{"formula": "PbCdSSe", "sg": "R3m, #160", "case": "(112̄0)-oriented surface, 6.3 Å thin film", "xc": "DFT (PBE)", "calculated E_g (direct) [eV]": 1.762}
{"formula": "TeSe", "sg": "P4/mmm", "case": "(110) surface, 8.6 Å film", "xc": "DFT (PBEsol)", "remark": "doubtful", "density of states within about 0.2 eV of the Fermi energy [states/eV per atom]": 0.654}
{"formula": "BiSbTe₃", "case": "point defect Se_Te (next to 2 Bi and 1 Sb) in a sheet, 1-in-12 replacement", "xc": "HSE06@PBE", "calculated widest gap in the density of states around E_F [eV]": 1.213, "calculated E_LUMO − E_HOMO [eV]": 1.213}
{"formula": "PbSiGe₂", "sg": "R3m, #160", "xc": "DFT (PBE)", "remark": "doubtful: it includes the strain energy of another functional's geometry", "E_f [eV atom⁻¹]": 0.26}